First-principles data

## Pt2Ga2Al [P-3m1]
G₀W₀@r2SCAN results
τe at 2 eV (G₀W₀): 18.9 fs
G0W0 electron inelastic scattering length at 2 eV: 12.5 nm
G0W0 electron inelastic scattering length at 5 eV: 3.2 nm
G0W0 hole lifetime at 2 eV: 12.0 fs
inelastic scattering length of holes at 2 eV in the G0W0 approximation: 7.1 nm

## PdAu₃H [R3̄m, #166]
G₀W₀@r2SCAN results
τe at 2 eV (G₀W₀): 13.5 fs
G0W0 electron inelastic scattering length at 2 eV: 16.7 nm
G0W0 electron inelastic scattering length at 5 eV: 2.7 nm
G0W0 hole lifetime at 2 eV: 16.5 fs
inelastic scattering length of holes at 2 eV in the G0W0 approximation: 4.3 nm

## Sc₂NS [Fd3̄m, #227]
G₀W₀@r2SCAN results
τe at 2 eV (G₀W₀): 4.2 fs
G0W0 electron inelastic scattering length at 2 eV: 0.8 nm
G0W0 electron inelastic scattering length at 5 eV: 0.4 nm

## Cu₅Si₃ [Pbam, #55], start: r²SCAN
G₀W₀@r2SCAN results
τe at 2 eV (G₀W₀): 14.3 fs
G0W0 electron inelastic scattering length at 2 eV: 12.4 nm
G0W0 hole lifetime at 2 eV: 16.1 fs
inelastic scattering length of holes at 2 eV in the G0W0 approximation: 6.9 nm
G0W0 electron inelastic scattering length at 5 eV: 2.7 nm

## MgScTe2 [Pmma], start: r²SCAN
G₀W₀@r2SCAN results
τe at 2 eV (G₀W₀): 1.5 fs
G0W0 electron inelastic scattering length at 2 eV: 0.5 nm
G0W0 hole lifetime at 2 eV: 11.7 fs
inelastic scattering length of holes at 2 eV in the G0W0 approximation: 4.3 nm
G0W0 electron inelastic scattering length at 5 eV: 0.6 nm